Calculated properties

Formula & Space group & Case & Functional & Remark & Result \\
\hline
BaSrSi & F-43m & neutral silicon vacancy, 24-atom simulation cell & r²SCAN+D4 & - & net spin magnetization integrated over the cell 2 μ_B; maximum site-projected spin moment 0.042 μ_B \\
Ga$_{3}$AlP$_{2}$Sb$_{2}$ (11-20) & R3m & 6.1 Å thin film & hybrid DFT (HSE06) & doubtful: it includes the strain energy of another functional's geometry & surface formation energy 0.61 J/m² \\
Ag$_{2}$In & - & thin film exposing the (001) face, thickness ≈ 12 Å, indexed as {0001} in the underlying hexagonal cell, Sn substituted for the outermost In & BEEF-vdW & doubtful & E$_{vac}$ − E$_{F}$ 4.44 eV \\
Zr$_{5}$Rh$_{2}$Pt & Fmmm & neutral platinum antisite on the zirconium site (15-fold site), 32-atom host supercell, chemical potentials taken from the elemental phases & r²SCAN+SOC & doubtful: it includes the strain energy of another functional's geometry & ΔE$_{f}$ -0.94 eV \\
SrSbAsO$_{6}$ (11-20) & P312 & 7.7 Å thin film & HSEsol & - & calculated smallest valence-to-conduction band gap at the same k-point 4.021 eV \\
SrRu$_{2}$O$_{6}$ & P-31m & - & DFT (PBEsol) & - & volume 13.4 Å^3/atom \\
ScHfIrCo & F-43m & - & PBEsol+DMFT & - & maximum PM-phase persistent d-shell moment 0.671 μ_B; max. d-shell μ$_{inst}$ 1.516 μ_B \\
Y$_{2}$Rh$_{3}$Au & R-3m & neutral yttrium vacancy, 24-atom simulation cell & DFT (r2SCAN) & - & average outward displacement of the defect's nearest neighbors -0.072 angstrom; largest displacement of a host atom 0.722 angstrom \\
TaRu$_{3}$Al$_{2}$ & P4/mmm & - & hybrid DFT (HSE06) & - & calculated bandgap 0.00 eV \\
NiC$_{4}$N$_{2}$H$_{8}$O$_{4}$ & C2/m & two-dimensional crystal, 1-layer & hybrid DFT (HSE06) & - & electron effective mass m* 2.55 m₀ \\
La2RhAgBi4 & P-4m2 & neutral La-on-Ag antisite, 32-atom cell & BEEF-vdW & - & average DOS within approximately ±0.4 eV of the Fermi level 0.628 states/eV per atom \\
Hf$_{3}$Ta$_{2}$Se$_{10}$ & C2/m & - & rVV10 & - & calculated bandgap 0.00 eV \\